Calculated properties

amorphous Ga2O3 with one O atom replaced by N, at an O site originally bonded to Ga at 1.90 Å, Ga at 1.90 Å, Ga at 1.98 Å / r2SCAN (remark: a learned potential made the glass; not checked against measurements, and a related check on crystals missed; the RPA puts such levels lower in energy; one site in one model) / transition level below conduction band (+1/-1) 1.79 eV
aqueous complexation reaction [Ge(OH)6]²⁻ + H4SiO4 = [Ge(H2SiO4)(OH)4]²⁻ + 2 H2O, ligand, in any protonation state: silicate / LC-ωPBE-D3(BJ)/SMD//B3LYP-D4 with no outer waters (remark: not checked against measurements, and ωB97M-V/SMD's mean absolute error on binding constants is 8.1 log units) / log10 of the equilibrium constant at 25 °C 7.6
polar orthorhombic (Pca21) ZrO2, (001) film at -1% biaxial strain, single domain, axis 1 the long one and 3 along the polarization as counted from fluorite / r²SCAN+rVV10 / clamped-ion piezoelectric constant e33 0.68 C/m² / internal-strain part of the piezoelectric constant e33 -2.01 C/m² / clamped-ion elastic constant C33 430 GPa
gas-phase dissociation CoEt(CO)3 → CoEt(CO)2 + CO / r²SCAN-D4//ωB97X-D3(BJ) (remark: not checked against measurements) / bond dissociation energy at 0 K 1.42 eV
In-Ga-Zn oxide (amorphous, 1:2:1 metal atomic ratio), O atom (neighbours Ga at 1.83 Å (which has 4 O), Ga at 1.86 Å (5 O), In at 2.13 Å (5 O)), defect-free, quenched sample 3 / r²SCAN ΔSCF (remark: not checked against measurements; a learned potential made the glass) / core-level O 1s binding-energy shift (relative to its element's mean in the defect-free film) 0.47 eV
wurtzite ZnO containing 25 at.% beryllium relative to total cations, (0001) film at +3% biaxial strain, one quasi-random Zn36Be12O48 cell, single domain / r²SCAN+rVV10 (remark: not checked against measurements) / piezoelectric constant e33 1.77 C/m² / piezoelectric constant e31 -0.35 C/m² / piezoelectric constant e15 -0.27 C/m² / piezoelectric constant e31,f of a clamped film -1.31 C/m²
an isolated pair of neutral Rh and Hf atoms, lowest electronic state found, relative to the separate atoms / scalar-relativistic PBE0 (remark: not checked against measurements; lacks spin-orbit coupling, which matters here) / interaction energy (1.1 Å apart) 127.5 eV / interaction energy (1.2 Å apart) 75.64 eV / interaction energy (1.3 Å apart) 43.74 eV / interaction energy (1.4 Å apart) 23.95 eV / interaction energy (1.5 Å apart) 11.74 eV / interaction energy (1.6 Å apart) 4.319 eV
an extra Ir atom in amorphous HfSiO4, charge +3, Fermi level at mid-gap, mean over cells' lowest sites / r2SCAN (remark: not checked against measurements; a learned potential made the glass) / solution energy (against bulk Ir) 5.40 eV / solution energy (against a free Ir atom) -1.71 eV
CaCu5-type YCu5, r2SCAN structure / r²SCAN with spin–orbit coupling + Boltzmann transport with a constant mean free path (remark: the same calculation in r2SCAN missed its lab check; so anisotropic that a polycrystal's value can lie far from the mean) / ordinary weak-field Hall coefficient at 295 K (negative if electron-like) (field along a) -0.814 ×10⁻¹⁰ m³/C / ordinary weak-field Hall coefficient at 295 K (negative if electron-like) (field along c) -3.43 ×10⁻¹⁰ m³/C / ordinary weak-field Hall coefficient at 295 K (negative if electron-like) (averaged over directions) -1.69 ×10⁻¹⁰ m³/C
amorphous In-Zn-O with In:Zn = 5:1, O atom (bonded to 3 In and 1 Zn; 2.26 Å from the defect) at interstitial H (charge -1; as a hydroxyl; nearest metals In at 2.4 Å, In at 2.7 Å, In at 2.7 Å, In at 2.7 Å and In at 2.8 Å) / HSE06 on r²SCAN geometries (remark: such values missed their lab check; a learned potential made the glass; it may ionize in a larger cell; metals trap two of the electrons, and in HSE06 such forms are almost never as stable as charge +1; the sign means little, as η is near 1) / quadrupole coupling C_Q of ¹⁷O 2.12 MHz
Si, carbon–tellurium complex (CSi–TeSi), charge +1, C3v symmetry, local vibrational mode: the only one, 2-fold degenerate / PBEsol at r²SCAN's lattice / harmonic wavenumber (64-site cell, one k-point) 734 cm-1
wurtzite Al0.83Sc0.17N containing 2.08 at.% lutetium relative to total cations, stress-free, one quasi-random Al39Sc8LuN48 cell, lowest unconstrained path found for polarization reversal in 48 formula units / LDA (remark: not checked against measurements) / switching barrier 77.8 meV per formula unit
zinc-blende GeSi (No. 216), Ce-on-Ge substitution / HSE06 (remark: less sure for a partly filled d or f shell; not converged with the cell's size; not checked against measurements) / transition level above valence band (+1/-1) 0.48 eV / transition level below conduction band (+1/-1) 0.62 eV
polar orthorhombic (Pca21) Hf0.5Zr0.5O2 with Yb on 6.25% of the cation sites and compensating vacancies on 1.56% of the O sites, stress-free, one quasi-random Hf15Zr15Yb2O63 cell / HSE06 (remark: not checked against measurements) / mean optical permittivity 4.48
W(NtBu)2(NMe2)2 adsorbed on bare Co(0001), coverage 0.68 per nm², intact / rev-vdW-DF2 / shortest bond from adsorbate N to surface Co 2.05 Å
neutral Si–N hydrolysis of Si(NH2)3-NHSiH3 (Si3N4 cluster model) in water, 3 further explicit waters, in pure water, associative path / B3LYP-D4/C-PCM (remark: this method missed its lab check; ωB97M-V's Si-N barriers are far below those from measured etch rates) / Gibbs energy rise at 25 °C (between the two points that set ωB97M-V's barrier) 72.5 kJ/mol
the reaction MoH2Cp2* → MoH2(Cp)* + (Cp)* on Si-terminated hexagonal MoSi2(10-11) / optB88-vdW//rev-vdW-DF2 (remark: this method puts whole depositions too far uphill) / reaction energy (each species adsorbed separately) -1.40 eV
the aqueous cleavage of the Si-O bond of Si(OSiH3)2(SiH3)-OSiH3 (a cluster model of silicon's native oxide) by water, 3 further explicit waters, in pure water, associative path / PBE0-D3(BJ)/SMD//B3LYP-D4 (remark: this method missed its lab check; the change with temperature is unreliable) / log10 of the Eyring rate per bond in s⁻¹ (80 °C, in pure water) -2.4 / log10 of the Eyring rate per bond in s⁻¹ (160 °C, in pure water) -1.6
organosilicate glass (SiCOH) with CH3/Si = 1/3 (Si30C10O55H30 model), reaction Si-CH3 + H2 → Si-H + CH4 of one molecule with one Si-CH3 bond, at one 1.83 Å bond picked as typical, with the attacked Si bonded to 3 O and 1 C, and the leaving C to 3 H and 1 Si at angles of 109°, 111° and 113° to the bond / r²SCAN+rVV10 (remark: not checked against measurements; the glass is a bond-switching model) / energy of the molecule beside the bond before it reacts (relative to the free gas and the empty glass) -0.07 eV
amorphous In-Ga oxide (In:Ga = 1:1), O atom (bonded to 3 In and 1 Ga at 1.88 to 2.40 Å), defect-free, quenched sample 2 / r2SCAN (remark: such values missed their lab check; a learned potential made the glass) / quadrupole coupling C_Q of ¹⁷O -2.16 MHz / field-gradient asymmetry η 0.82
sapphire (Al2O3), magnesium–vacancy complex (MgAl–VAl), charge -1, spin 1/2, about C1 symmetry, nucleus: Al with 6 O at 1.82 to 2.03 Å, 1.86 Å from the atom with the most spin / HSE06 (remark: the ground state is unsure) / quadrupole coupling eQVzz/h of ²⁷Al -1.86 MHz / field-gradient asymmetry η 0.52 / net spin on the atom (in its Voronoi cell) -0.004 electrons / net s spin on the atom (in its PAW sphere) -0.002 electrons / net p spin on the atom (in its PAW sphere) -0.004 electrons
Zr at the coincidence interface of Cu(111) with O-terminated α-quartz SiO2(0001), one solute atom per 0.66 nm², matched at 4:1 surface cells, rotated by 0°, SiO2 strained by 2.8% and 2.8% / RPBE (remark: the same calculation in r2SCAN missed its lab check; an idealized interface, with no sites tried inside the SiO2; the fracture surfaces are metastable; the conductor would break within itself first; the bare oxygen-rich face may have a lower form) / Rice-Wang change in the work of separation per solute atom (negative if embrittling) (solute on the Cu fracture surface) 3.52 eV
CF4 on the (111) surface of rhodium / optB88-vdW//rev-vdW-DF2 (remark: the same calculation in rev-vdW-DF2 missed its lab check) / adsorption energy (negative if bound) -0.23 eV / formation energy (against HF(g), CH4(g) and H2(g)) 2.23 eV
amorphous InGaZnO4 (cooled at 3 K/ps), Ga atom (bonded to 4 O at 1.83 to 1.88 Å) (the lower in coupling of 2 such), defect-free, quenched sample 7 / r2SCAN (remark: such values missed their lab check; a learned potential made the glass) / quadrupole coupling C_Q of ⁷¹Ga -6.0 MHz / field-gradient asymmetry η 0.85